- CoIr₂Ge₄, slab cut parallel to the (110) plane, ≈10-Å-thick layer, indices in the ordered crystal's lattice basis: LDA workfunction 4.93 eV
- InAl4P3As2 [Imm2]: GGA-PBEsol (remark: doubtful) electron effective mass 0.33 mₑ